DFT results

crystal	space group	system	method	remark	result
bare Cu(111)	-	RuO4 adsorbed on a full inhibitor layer of (dimethylamino)dimethyl(octyl)silane (bound by SiMe2(nOct)(NMe2) → SiC12H28N* + ½ H2; 1.3 per nm²), less one molecule per cell,, 1.48 nm² cell	transition-state theory on rev-vdW-DF2//r2SCAN+rVV10	not checked against measurements; with estimated vibrations	Arrhenius E_a for molecular desorption at 250 °C 2.87 eV; log10(k_des/s⁻¹) for molecular desorption at 150 °C -17.2; log10(k_des/s⁻¹) for molecular desorption at 250 °C -10.7; log10(k_des/s⁻¹) for molecular desorption at 350 °C -6.2
α-cristobalite SiO2(101) with 4.9 single silanols per nm²	-	reaction O-H* + TiI4 → O-TiI3* + HI (first ligand exchange), 1.63 nm² cell	transition-state theory on rev-vdW-DF2//r2SCAN+rVV10	r2SCAN+rVV10 missed its lab check on barriers	lg(r/s⁻¹) per vacant site for reaction from the gas phase at 100 °C and 1 Torr -0.4; lg(r/s⁻¹) per vacant site for reaction from the gas phase at 200 °C and 1 Torr -0.6; lg(r/s⁻¹) per vacant site for reaction from the gas phase at 300 °C and 1 Torr -0.6; lg(r/s⁻¹) per vacant site for reaction from the gas phase at 400 °C and 1 Torr -0.7; base-10 logarithm of the forward reaction rate constant (s⁻¹) from the adsorbed complex at 100 °C 5.2; base-10 logarithm of the forward reaction rate constant (s⁻¹) from the adsorbed complex at 200 °C 6.7
zinc-blende SiC	-	complex formed by a silicon vacancy and nitrogen on the carbon site, 3C polytype, charge 0, spin 3/2, about C3v symmetry, nucleus: C with 4 Si at 1.88 to 1.90 Å, 2.91 Å from the atom with the most spin, mean of 6 alike	PBEsol on HSE06 geometries	a state with opposed spins is lower; not HSE06's ground state	isotropic HFCC for ¹³C 5.16 MHz; anisotropic ¹³C HFC A_aniso (A∥ = A_iso + 2A_aniso) 1.65 MHz; net unpaired spin inside the atomic Voronoi polyhedron 0.046 electrons
dissociative attachment of a free electron to Si2HCl5 (gas phase, products Si(SiCl3)Cl2⁻ and H)	-	parent molecule: pentachlorodisilane	r2SCAN-D4//ωB97X-D3(BJ)	not checked against measurements	E_th (thermochemical, 0 K) 0.62 eV
In on W's site in amorphous W2N	-	mean over sites	DFT (r2SCAN)	a learned potential made the glass	Q_B(In) 0.12 e; V_Bader(In) 16.2 Å^3; magnetic moment of In 0.0 μB; d_NN of In 2.58 Å
amorphous In-Ga-Zn oxide (In:Ga:Zn = 1:1:2)	-	H atom (neighbours Zn at 1.74 Å (which has 3 O), In at 1.90 Å (4 O); nearest O at 2.90 and 2.92 Å) at an O vacancy holding two H (charge +2; as one H on metal and a hydroxyl; the missing O was bonded to 2 In and 2 Zn; nearest metals Zn at 1.8 Å, In at 2.1 Å, In at 2.4 Å, Zn at 3.0 Å and Ga at 3.4 Å)	DFT (r2SCAN)	such values missed their lab check, which had only other elements; a learned potential made the glass	²H quadrupole coupling constant C_Q 0.046 MHz; EFG asymmetry parameter η 0.59
BMe3 adsorbed on bare W(110)	-	coverage 0.88 per nm², intact	rev-vdW-DF2	-	d_min(B_ads-W_surf) 2.46 Å
AlH2(N(CH3)2) adsorbed on Al-terminated γ-TiAl(110)	-	-	rev-vdW-DF2	-	nearest-neighbor distance from adsorbate Al to surface Al 2.67 Å; d_min(Al–Ti), adsorbate Al to surface Ti 2.83 Å; d_min(N–Al), adsorbate N to surface Al 2.00 Å; d_min(H–Al), adsorbate H to surface Al 1.75 Å; intra-adsorbate Al–N bond length 1.99 Å; intra-adsorbate C–N bond length 1.48 Å
pair of neutral Mn and Rh atoms in vacuum	-	lowest electronic state found, spin-unrestricted	scalar-relativistic r2SCAN	-	S² expectation value at an internuclear distance of 1.2 Å 2.01; S² expectation value at an internuclear distance of 1.3 Å 2.01; S² expectation value at an internuclear distance of 1.4 Å 2.02; S² expectation value at an internuclear distance of 1.5 Å 6.18; S² expectation value at an internuclear distance of 1.6 Å 6.16; S² expectation value at an internuclear distance of 1.8 Å 6.27
second transition state (TS2) in the mechanism by which HF cleaves the Zr–O bond of ZrF3-OZr(OH)3 (a cluster representing ZrO2) in water	-	3 further explicit waters, etchant at 1 mol/L, a path on which the metal first binds the new group; at this point: Zr-O breaks	ωB97M-V/SMD//B3LYP-D4	-	Wiberg bond index of the Zr–O bond to the leaving group 0.06; partial charge on the central Zr from IAO population analysis 1.94 e; partial charge on the leaving oxygen from intrinsic atomic orbital analysis -0.84 e
clean Mo(110) + 4.8 Br/nm²	-	recoil ejection of Br from the surface, kick along the outward normal to the Br atom, which has 3 Br-Mo bonds to the surface and is outermost, 0.84 nm² cell at 0 K	r2SCAN molecular dynamics	not checked against measurements; the fragment may still share charge with the slab where its flight was stopped	estimated asymptotic outward kinetic energy of Br for an initial recoil energy of 4.395 eV 0.17 eV
transition state in the aqueous oxidation of the Ge-Ge bond of GeH2(GeH3)-GeH3 (a cluster model of germanium) by Cl2	-	3 further explicit waters, etchant at 1 mol/L, one-step oxidation; at this point: 2 Ge-Cl bonds form, Ge-Ge breaks and Cl-Cl breaks	B3LYP-D4/C-PCM	-	length of the Ge–Ge bond to the leaving group 2.644 Å; unsigned wavenumber of the imaginary mode 158 cm^-1; Ge-Cl distance (forming bond) 2.707 Å; ∠(forming bond, bond to LG) 64 °
HfSiO4	I41/amd	interstitial H, in its lowest form at each charge	DD-r2SCAN	not checked against measurements	(-/+) defect level above the top of the valence band 5.57 eV; pressure coefficient of the (+1/-1) charge transition level with respect to the valence band edge 3 meV/GPa; pressure coefficient of E_C − ε(+1/-1) 21 meV/GPa
Ir	Fm-3m	fluorine at an interstitial site, under 1 bar each of HF and H2, if no compound forms	r2SCAN+rVV10 on rescaled r2SCAN geometries	not checked against measurements	base-10 logarithm of the solid solubility of fluorine at 100 °C in atoms per matrix atom -97.5; base-10 logarithm of the solid solubility of fluorine at 400 °C in atoms per matrix atom -56.2; base-10 logarithm of the solid solubility of fluorine at 800 °C in atoms per matrix atom -36.9
AlF3···SiCl2 reactant complex on the gas-phase insertion pathway to Al(SiCl2F)F2	-	singlet	ωB97X-D3(BJ)	-	entropy relative to the separated reactants at 298 K and 1 bar -153.1 J/(mol K); r_Al–Cl (extra reactant–reactant bond) 2.20 Å; Mayer bond order of the additional Al–Cl bond between the two reactants 0.79; sum of Hirshfeld atomic charges Σq over the fragment from reactant 1 -0.13 e
Si(110) covered with hydrogen except at the reacting site	-	band of the antisymmetric stretch of H bonded to Ge and Si (one mode per cell) at the reacting site after the step GeH3* → GeH* + H2(g) (at two bonded surface atoms (Si-GeH3 and Si-H)), 1.3 nm² cell	DFT (PBEsol)	not checked against measurements; the product may have lower forms	IR intensity per cell from the dynamic dipole normal to the surface 24 km/mol
AlN	-	bismuth on the aluminum site, charge +2, no free-carrier scattering, 1e20 defects/cm³	HSE06 (partly with r2SCAN force constants) + T-matrix and Boltzmann transport	the same calculation in r2SCAN missed its lab check on dopants that give free carriers; the defect's scattering is probably a little low; from a small supercell, whose images affect the defect strongly	mean phonon scattering rate at 2 THz due solely to defect-induced IFC changes 0.20 ns⁻¹; mean phonon scattering rate at 3 THz due solely to defect-induced IFC changes 1.2 ns⁻¹; mean phonon scattering rate at 4 THz due solely to defect-induced IFC changes 4.5 ns⁻¹; mean phonon scattering rate at 6 THz due solely to defect-induced IFC changes 51 ns⁻¹; mean phonon scattering rate at 8 THz due solely to defect-induced IFC changes 93 ns⁻¹; mean phonon scattering rate at 12 THz due solely to defect-induced IFC changes 47 ns⁻¹
cleavage of hydrogen from surface-bound COOH, with CO2 and H both staying adsorbed, on θ-CuAl2(001) terminated by aluminum	-	-	r2SCAN+rVV10//rev-vdW-DF2	not checked against measurements	reaction energy with each species adsorbed separately -0.80 eV
pristine (100) surface of TiN	-	reaction [CH3O]* + Ru(EtCp)(dmpd) → dmpd* + [CH3O]Ru(EtCp) (Ru(EtCp)(dmpd) = (2,4-dimethylpentadienyl)(ethylcyclopentadienyl)ruthenium) at a full inhibitor layer of trimethoxy(propyl)silane (bound by Si(nPr)(OMe)3 → SiC5H13O2* + CH3O*; 1.7 per nm²), less one molecule per cell,, 1.78 nm² cell, gas at 10 Pa	transition-state theory on r2SCAN+rVV10	not checked against measurements; from a constrained structure, not a true saddle; its electronic state is in doubt; with estimated vibrations	Arrhenius parameter E_a for the rate constant from the adsorbed state at 250 °C 2.26 eV; log10 of the pre-exponential factor for the reaction from the adsorbed state in s⁻¹ at 250 °C 13.6; decadic logarithm of the rate coefficient in s⁻¹ for reaction out of the adsorbed state at 250 °C -8.2; log10 of the probability of reaction per gas-surface collision at 250 °C -21.0
a-AlF3	-	ligand transfer F* + Al(CH3)3 → CH3* + AlF(CH3)2, which hands CH3 to a top Al atom (originally bonded to 5 F), 1.39 nm² cell	transition-state theory on r2SCAN+rVV10	this method missed its lab check on barriers; a higher saddle may lie on the way; one site of one small amorphous model; the products lie above the transition state	log10 of the surface reaction rate constant in s⁻¹ at 150 °C, from the adsorbed state 11.1; log10 of the surface reaction rate constant in s⁻¹ at 250 °C, from the adsorbed state 11.5; log10 of the surface reaction rate constant in s⁻¹ at 350 °C, from the adsorbed state 11.7
ZnO	-	C_i migration, path: the lowest for long-range travel within one plane, charge +4	hybrid DFT (HSE06)	a rival form or path lies close; not checked against measurements	migration volume ΔV_m = ∂E_m/∂P -2.1 Å^3; strain derivative of the migration barrier for biaxial strain in the (001) plane (tensile positive) 62 meV/%; (∂E_m/∂ε)_min over orientations, uniaxial stress along [100], tension positive 8 meV/%; highest change in migration barrier per unit tensile strain over all orientations, uniaxial stress along [100] 22 meV/%
Mo-terminated A15 Mo3Si(001) / 4 atomic planes of hcp Ru(0001) / Mo-terminated A15 Mo3Si(001) junction	-	listed from the bottom up, matched at 4:15:4 surface cells, strained by up to 1.4%, each crystal's close-packed rows turned from the last one's by 14° then 14°	LAK + Landauer transport	the same calculation in r2SCAN missed its lab check on sharp joins of pure metals; an idealized interface	AR 2.37 fΩ m²; mean electron reflectivity 66.0 %; Landauer conductance per unit cross-sectional area 0.2779 ×10¹⁵ S/m²
baddeleyite (ZrO2)	-	sodium at an interstitial site	hybrid DFT (HSE06)	a lower state may be missing; this method missed its lab check on levels	spectral width of the emission at T = 300 K (h⁺ capture, initial q = 0) 0.61 eV
a-In2O3	-	In atom (neighbours O at 2.07, 2.10, 2.13 and 2.22 Å; H at 1.94 Å; nearest metal In at 3.30 Å; 1.94 Å from the defect) at an O vacancy holding two H (charge +2; as one H on metal and a hydroxyl; the missing O was bonded to 4 In; nearest metals In at 2.0 Å, In at 2.1 Å, In at 2.7 Å, In at 2.8 Å and In at 3.8 Å)	DFT (r2SCAN)	such values missed their lab check, which had only other elements; a learned potential made the glass	quadrupole coupling constant C_Q of ¹¹⁵In 248 MHz; EFG asymmetry parameter η 0.72